formula  space group  system  functional  E_form [eV/atom]  experimental value
orthorhombic Cu2MgSiTe4  Pnma  -  r2SCAN+rVV10  -0.27  -
Y2Si5  P4/mmm  -  DFT-r2SCAN  -0.23  -
MnO  P42/mnm  -  r2SCAN+U  -1.93  MnO (cubic, Fm-3m): formation enthalpy = -385 kJ/mol (298 K)
orthorhombic CoNi2Ge2  Pnma  -  DFT-r2SCAN  -0.20  -
monoclinic In3SbS4  C2/m  -  r2SCAN+rVV10  -0.62  -
hexagonal MnNb2N3  P63/mcm  -  DFT-r2SCAN  -1.10  -
monoclinic CuSc3O6  C2/m  -  DFT-r2SCAN  -3.02  -
SrHg  Pm-3m  -  DFT-r2SCAN  -0.58  -
trigonal InThMo2N5  P3  -  DFT-r2SCAN  -0.74  -
rhombohedral Li2Hg2Te3  R-3m  -  optB86b-vdW  -0.39  -
Al6Ge  Amm2  -  DFT-r2SCAN  0.01  -
rhombohedral Mg5CrAs4  R3m  -  r2SCAN+rVV10  -0.63  -
monoclinic Zn3GeO5  P21/c  -  DFT-r2SCAN  -1.66  -
tetragonal ZrFe4Be8  I4/mmm  -  DFT-r2SCAN  0.00  -
monoclinic MgTa2N4  Cm  -  DFT-r2SCAN  -1.20  -
hexagonal ScMnInBi3  P63mc  -  r2SCAN+rVV10  -0.21  -
InNbWN4  Imm2  -  DFT-r2SCAN  -0.54  -
LiF (lithium fluoride)  -  -  r2SCAN0  -3.25  formation enthalpy = -616 kJ/mol (298 K)
triclinic CuCd4O5  P-1  -  r2SCAN+U  -1.17  -
rhombohedral Ag2Bi3Te6  R-3m  treated as non-magnetic  r2SCAN+rVV10  -0.18  -
V2SiSe5  P-1  -  r2SCAN+rVV10  -0.78  -
hexagonal Ti3Mn3GaSi2  P-62m  -  DFT-PBEsol  -0.54  -
Al3C2N  Cm  -  DFT-r2SCAN  -0.58  -
monoclinic NaVO(AsO4)  P21/c  -  r2SCAN+U  -2.07  -
trigonal Cu2Se3  P3m1  -  r2SCAN+rVV10  -0.14  -
NaFeMoO5  C2/c  -  DFT-r2SCAN  -1.97  -
CuPtS2  P42/mmc  -  r2SCAN+rVV10  -0.38  -
trigonal In2NbO3  P-3  -  DFT-r2SCAN  -1.86  -
monoclinic ScAlZrSe5  Pm  -  r2SCAN+rVV10  -1.51  -
In4WO5  P21/c  -  DFT-r2SCAN  -1.52  -
orthorhombic AgZrNSe  Pmn21  -  DFT-r2SCAN  -1.18  -
tetragonal Zr2AlSb2  P4/nmm  -  r2SCAN+rVV10  -0.57  -